DFT results

1. otherwise H-covered Si(110), reaction SiHCl3(g) → SiCl3* + H* (dissociative adsorption) at two bonded surface atoms (bare Si and bare Si), 1.25 nm² cell: r2SCAN+rVV10 Si-Si distance at the transition state (a bond that the reaction forms) 3.12 Å, H-Si distance at the transition state (a bond that the reaction forms) 1.69 Å, Si-H distance at the transition state (a bond that the reaction breaks) 1.61 Å, lower bound on the transition state's imaginary frequency 149 cm-1